Pca2₁ HfO$_{2}$ with Ca on 6.25% and Ta on 12.5% of the cation sites, zero stress, single Hf$_{26}$Ta$_{4}$Ca$_{2}$O$_{64}$ SQS, single domain, axis 1 ∥ long axis, axis 3 ∥ P (fluorite reference)
functional: r2SCAN meta-GGA
remark: not checked against measurements; the atoms moved further after the cell was relaxed, which leaves some stress
e33 piezoelectric coefficient: -1.53 C m⁻²
e31 piezoelectric coefficient: -2.18 C m⁻²
e32 piezoelectric coefficient: -1.55 C m⁻²
e15 piezoelectric coefficient: -0.24 C m⁻²
e24 piezoelectric coefficient: 0.77 C m⁻²

w-Zn$_{0.67}$Mg$_{0.33}$O:Be with Be at 4.17% of cation sites, zero pressure, one Zn$_{30}$Mg$_{16}$Be$_{2}$O$_{48}$ SQS, single-domain state
functional: r2SCAN+rVV10
remark: not checked against measurements
e33 piezoelectric coefficient: 1.44 C m⁻²
e31 piezoelectric coefficient: -0.65 C m⁻²
e15 piezoelectric coefficient: -0.48 C m⁻²
e31,f: -1.44 C m⁻²

wurtzite GaN alloyed with Sr and Ge at 4.17% and 4.17% of the cation sites, respectively, zero pressure, one Ga$_{44}$Sr$_{2}$Ge$_{2}$N$_{48}$ SQS, single-domain state
functional: r2SCAN+rVV10
remark: not checked against measurements
e33 piezoelectric coefficient: 0.77 C m⁻²
e31 piezoelectric coefficient: -0.40 C m⁻²
e15 piezoelectric coefficient: -0.33 C m⁻²
e31,f: -0.62 C m⁻²

polar orthorhombic (Pca21) Hf0.5Zr0.5O2 with Gd on 12.5% of the cation sites and F on 6.25% of the anion sites, stress-free, one quasi-random Hf14Zr14Gd4O60F4 cell, single domain, axis 1 the long one and 3 along the polarization as counted from fluorite
functional: r2SCAN meta-GGA
remark: not checked against measurements
e33 piezoelectric coefficient: -1.27 C m⁻²
e31 piezoelectric coefficient: -1.50 C m⁻²
e32 piezoelectric coefficient: -1.40 C m⁻²
e15 piezoelectric coefficient: -0.22 C m⁻²
e24 piezoelectric coefficient: 0.64 C m⁻²

polar orthorhombic (Pca21) HfO2 with Eu on 18.8% of the cation sites and compensating vacancies on 4.69% of the O sites, stress-free, one quasi-random Hf26Eu6O61 cell, single domain, axis 1 the long one and 3 along the polarization as counted from fluorite
functional: r2SCAN meta-GGA
remark: not checked against measurements; the polar phase is strongly distorted; a more distorted form of the stress-free polar phase is lower; functionals disagree widely
e33 piezoelectric coefficient: -1.75 C m⁻²

polar orthorhombic (Pca21) Hf$_{0.5}$Zr$_{0.5}$O$_{2}$ with Sc on 6.25% of the cation sites and H on 3.12% of the anion sites, zero stress, single Hf$_{15}$Zr$_{15}$Sc$_{2}$O$_{62}$H$_{2}$ SQS, single domain, axis 1 ∥ long axis, axis 3 ∥ P (fluorite reference)
functional: HSE06 hybrid DFT
remark: not checked against measurements
e33 piezoelectric coefficient: -1.18 C m⁻²
e31 piezoelectric coefficient: -1.76 C m⁻²
e32 piezoelectric coefficient: -1.51 C m⁻²
e15 piezoelectric coefficient: -0.30 C m⁻²
e24 piezoelectric coefficient: 0.50 C m⁻²

polar orthorhombic (Pca21) HfO2 with Y on 12.5% of the cation sites and Mo on 6.25% of the cation sites, stress-free, one quasi-random Hf26Y4Mo2O64 cell, single domain, axis 1 the long one and 3 along the polarization as counted from fluorite
functional: r2SCAN+rVV10
remark: not checked against measurements
e33 piezoelectric coefficient: -1.67 C m⁻²
e31 piezoelectric coefficient: -2.09 C m⁻²
e32 piezoelectric coefficient: -1.63 C m⁻²
e15 piezoelectric coefficient: -0.31 C m⁻²
e24 piezoelectric coefficient: 0.64 C m⁻²

polar orthorhombic (Pca21) Hf$_{0.75}$Zr$_{0.25}$O$_{2}$ with Gd on 12.5% of the cation sites and compensating vacancies on 3.12% of the O sites, zero stress, single Hf$_{21}$Zr$_{7}$Gd$_{4}$O$_{62}$ SQS, single domain, axis 1 ∥ long axis, axis 3 ∥ P (fluorite reference)
functional: r2SCAN meta-GGA
remark: not checked against measurements
e33 piezoelectric coefficient: -0.73 C m⁻²
e31 piezoelectric coefficient: -0.59 C m⁻²
e32 piezoelectric coefficient: -1.09 C m⁻²
e15 piezoelectric coefficient: 0.10 C m⁻²
e24 piezoelectric coefficient: 0.65 C m⁻²